Formula  System  Method  Remark  Result
reconstructed clean m-HfO2(001) surface, subsequently with O exchanged for 2 F (8.5 per nm²)  recoil ejection of HfF5 from the surface, Hf at z_top − 1.57 Å (z_top = highest atom), HfF5 kicked as one unit along the outward normal with its shared ligands, bonded to the surface via 1 Hf-O, 1 Hf-F and 5 F-Hf, A = 1.06 nm², T = 0 K  r2SCAN molecular dynamics  not checked against measurements; may be off, as the trajectory didn't conserve energy well; a weaker kick sends it skimming sideways, and might free it in the end; the threshold for a recoil of one of its atoms alone could be quite different  threshold recoil energy (at which the Hf leaves as HfF4) 9.29 eV
H-capped Si(110) (one H per top Si) after extra H uptake of 9.6 per nm²  recoil ejection of H from the surface, primary knock-on atom H in the topmost position, 1 H–Si bond to the slab, directed along the normal toward vacuum, 1.25 nm² cell, 0 K  r2SCAN molecular dynamics  this method missed its lab check on differences between elements' cohesive energies  threshold recoil energy 3.83 eV; ratio of the threshold recoil energy to the frozen-atom removal energy 1.03
(110) surface of molybdenum, initially bare, with 1.2 hydrogen atoms added per square nanometer  recoil ejection of H from the surface, topmost H, bonded to 3 Mo atoms of the slab, initial velocity along the outward normal, 0.84 nm² supercell, T = 0 K  r2SCAN molecular dynamics  this method missed its lab check on differences between elements' cohesive energies  threshold recoil energy 3.17 eV; ratio of the threshold recoil energy to the frozen-atom removal energy 1.01